{"formula": "MgPdGa", "sg": "P2₁/c, no. 14", "xc": "DFT-PBEsol", "lowest zone-center optical phonon frequency (negative if imaginary) [cm^-1]": 49.38}
{"formula": "Cr₃Co", "sg": "Pm3̄n, no. 223", "xc": "MEAM (force field)", "lowest zone-center optical phonon frequency (negative if imaginary) [cm^-1]": 158.5}
{"formula": "Ag₃AuS₂", "sg": "R32, no. 155", "xc": "DFT (r2SCAN)", "lowest zone-center optical phonon frequency (negative if imaginary) [cm^-1]": 32.27}
{"formula": "NbMoCo₄", "sg": "F4̄3m, no. 216", "xc": "MACE-MPA-0 (machine-learned potential)", "lowest zone-center optical phonon frequency (negative if imaginary) [cm^-1]": 43.00}
{"formula": "CrFe₂Rh", "sg": "I4/mmm, no. 139", "xc": "DFT (r2SCAN)", "remark": "doubtful", "lowest zone-center optical phonon frequency (negative if imaginary) [cm^-1]": 148.6}
{"formula": "Hg₂CdSTe₂", "sg": "I4̄m2, no. 119", "xc": "optPBE-vdW", "lowest zone-center optical phonon frequency (negative if imaginary) [cm^-1]": 14.19}
{"formula": "CoPd₄Zn", "sg": "P4/mmm, no. 123", "xc": "rVV10", "lowest zone-center optical phonon frequency (negative if imaginary) [cm^-1]": 79.56}
{"formula": "Hg₂Zn₃Se₄Te", "sg": "Imm2, no. 44", "xc": "MACE-MPA-0 (machine-learned potential)", "lowest zone-center optical phonon frequency (negative if imaginary) [cm^-1]": 11.13}
{"formula": "V4Pt3Co", "sg": "P4/mmm", "xc": "SevenNet-0 (machine-learned potential)", "lowest zone-center optical phonon frequency (negative if imaginary) [cm^-1]": 11.09}
{"formula": "Ni3Co4", "sg": "I4/mmm", "xc": "MEAM (force field)", "lowest zone-center optical phonon frequency (negative if imaginary) [cm^-1]": 128.1}
{"formula": "Co₆Ag", "sg": "C2/m, no. 12", "xc": "MACE-MPA-0 (machine-learned potential)", "lowest zone-center optical phonon frequency (negative if imaginary) [cm^-1]": 96.40}
{"formula": "LuZrSi2", "sg": "Amm2", "xc": "PET-OMat-S (machine-learned potential)", "lowest zone-center optical phonon frequency (negative if imaginary) [cm^-1]": 130.8}
{"formula": "NbWAgCu", "sg": "Pmm2, no. 25", "xc": "DFT-PBEsol", "lowest zone-center optical phonon frequency (negative if imaginary) [cm^-1]": -93.23}
{"formula": "MgAg₂SnSe₄", "sg": "I4̄2m, no. 121", "xc": "PET-OMAD-S (machine-learned potential)", "lowest zone-center optical phonon frequency (negative if imaginary) [cm^-1]": 23.63}
{"formula": "Cs₆BiSbSe₆", "sg": "R3m, no. 160", "xc": "DFT-PBEsol", "lowest zone-center optical phonon frequency (negative if imaginary) [cm^-1]": 19.24, "strong-absorption onset (α = 10 μm⁻¹) [eV]": 2.414, "reflectivity at 589 nm [%]": 23.73, "refractive index at 589 nm": 2.894, "k at 589 nm": 0.122, "refractive index at 193 nm": 1.489}
{"formula": "Fe5Pt6Mn", "sg": "Cmmm", "xc": "PET-OMat-S (machine-learned potential)", "lowest zone-center optical phonon frequency (negative if imaginary) [cm^-1]": 71.24}